Calculated properties

r2SCAN predicts that Ag5Yb (F-43m, #216) has an energy relative to competing phases of 10 meV per atom and a total density of states (TDOS) at E_F of 0.54 per eV per atom.
r2SCAN gives AuPtTh (I4/mmm, #139) an energy relative to competing phases of 28 meV per atom.
r2SCAN+rVV10 predicts that NbO4Cl (Cm, #8) has an energy relative to competing phases of 224 meV per atom.
r2SCAN predicts that IrCaH3 (Pm-3m, #221) has an energy relative to competing phases of 85 meV per atom and a total density of states (TDOS) at E_F of 0.15 per eV per atom.
r2SCAN+rVV10 gives Cu2RbCsSe2 (P21/m, #11) an energy relative to competing phases of 1 meV per atom and a cohesive energy per atom of 3.36 eV per atom.
r2SCAN predicts that MoNbNaO6 (R3, #146) has an energy relative to competing phases of 50 meV per atom.
r2SCAN+D4 gives CuI (P4/nmm, #129) an energy relative to competing phases of 32 meV per atom.
r2SCAN predicts that MgPdPtSn2 (P3m1) has an energy relative to competing phases of 64 meV per atom and a total density of states (TDOS) at E_F of 0.19 per eV per atom.
r2SCAN predicts that Pb4Rh4Ba3 (I-43m, #217) has an energy relative to competing phases of 6 meV per atom and a total density of states (TDOS) at E_F of 0.68 per eV per atom.
r2SCAN predicts that AgBaO2 (P42/mmc, #131) has an energy relative to competing phases of 49 meV per atom and a total density of states (TDOS) at E_F of 0.10 per eV per atom.
r2SCAN gives Co2LaSiB (I4mm, #107) an energy relative to competing phases of 59 meV per atom and a total density of states (TDOS) at E_F of 0.48 per eV per atom.
r2SCAN+rVV10 gives NaAsTe2 (R-3m, #166) an energy relative to competing phases of 43 meV per atom.